DFT results

* amorphous InGaZnO4, O atom (bonded to 1 In and 3 Zn; 3.55 Å from the defect) at an O vacancy (charge 0; the missing O was bonded to 1 In, 1 Ga and 1 Zn; nearest metals In at 1.6 Å, Ga at 1.7 Å, Zn at 2.2 Å, Zn at 3.0 Å and Ga at 3.6 Å): LAK on r²SCAN geometries (remark: such values missed their lab check; a learned potential made the glass; the sign means little, as η is near 1) NQCC C_Q for ¹⁷O -1.01 MHz